Simulation summary

## Zr2Sn3S5Se5 (P3m1), As substituting for Se (site 5 of 5), 1 in 15
rVV10 results
theoretical energy separation between the highest filled and lowest empty states: 0.000 eV

## Ga4 Mn1 Ti1 (P4/mmm, No. 123), hafnium at the titanium position, 1 of 4 replaced
DFT (PBEsol) results
electronic density of states near the Fermi level (within about 0.4 eV): 0.337 states/eV per atom

## La1 P1 Sc1 (I4/mmm, No. 139), magnesium at the scandium position, 1 of 10 replaced
r2SCAN+SOC results
electronic density of states near the Fermi level (within about 0.4 eV): 1.027 states/eV per atom

## La3In2 (Immm), (010) surface, 11.1 Å film
mBEEF results
theoretical VBM–CBM gap: 0.00 eV

## Al4 Co1 Ir2 (R-3m, No. 166)
r2SCAN+rVV10 results
electronic density of states near the Fermi level (within about 0.4 eV): 0.497 states/eV per atom

## Si1 Ta1 V1 (Pnma, No. 62)
SCAN+rVV10 results
electronic density of states near the Fermi level (within about 0.4 eV): 0.396 states/eV per atom

## Ge1 Ni6 Si3 Ti1 (Amm2, No. 38)
MACE-MPA-0 (machine-learned potential) results
E_form: -0.55 eV/atom

## Pd1 Pt1 Zr6(100) surface (I4/mmm, No. 139), 9.3 Å thick
HSE12s results
vacuum work function: 3.81 eV

## CaAu2In2, (100) film, about 9 Å thick (on the ordered crystal's own axes), with Ge for the outermost In
DFT (r2SCAN) results
vacuum work function: 3.98 eV

## Ag1 In1 Mg1 S3 (Cm, No. 8)
DFT (LDA) results
theoretical VBM–CBM gap: 0.49 eV

## O1 Sc2 Zr1 (Cmmm, No. 65)
DFT (PBEsol) results
lowest ω_opt(Γ) (< 0 if imaginary): 162.3 cm-1

## Cs1 S3 V1 (P-1, No. 2)
rev-vdW-DF2 results
electronic density of states near the Fermi level (within about 0.4 eV): 0.354 states/eV per atom
degree of spin polarisation around EF: -9.74 %
largest atomic spin magnetic moment: 0.435 μ_B

## MgScCu2Ga2 (P-3m1), neutral Ga-on-Sc antisite, 36-atom cell
r2SCAN+rVV10 results
electronic density of states near the Fermi level (within about 0.4 eV): 0.345 states/eV per atom

## Pb7SSe4Te2 (Fmm2), In substituting for Pb (site 3 of 7), 1 in 14
DFT (r2SCAN) results
length of lattice vector c: 44.22 Å
avg. dopant–NN distance (6 neighbors): 3.152 Å
per-atom volume change ΔV/V0: -0.781 %

## Cr1 Cu2 Se4 (I-42m, No. 121), free-standing 2D crystal, layer count 1
DFT (r2SCAN) results
E_vac − E_CBM: 4.82 eV

## Ga1 Ir3 Sc2(10-10) surface (P-3m1, No. 164), 7.6 Å thick
hybrid DFT (HSE06) results
vacuum work function: 3.94 eV